CH3 adsorbed on Al-terminated Al3Ti(110) precovered with 6.4 I per nm², 1.4 nm² cell | r2SCAN+rVV10//rev-vdW-DF2 (remark: the same calculation in rev-vdW-DF2 missed its lab check on clean surfaces; an adsorbed state may be short-lived; the layer has a lower arrangement that the search missed) | adsorbate binding energy (negative = attractive) -0.97 eV